compound  symmetry  theory  result
ordered Sr₀.₅Ca₀.₅VO₃  Pmc2₁  r2SCAN+U  hole mass (along c) 3.7 m_e; hole mass (along b) 4.1 m_e; hole mass (along a) 6.3 m_e
K2Cr2HAsO10  P32  r2SCAN meta-GGA  hole mass (in the ab plane) 28 m_e
ClI₃U  C2/m  r2SCAN+rVV10  hole mass (at 4° from [101]) 8.7 m_e; hole mass (along b) 12 m_e; hole mass (at 25° from c) 13 m_e
Ba₃KNpS₆  R3̄c  r2SCAN+rVV10  hole mass (in the ab plane) 3.0 m_e; hole mass (along c) 8.6 m_e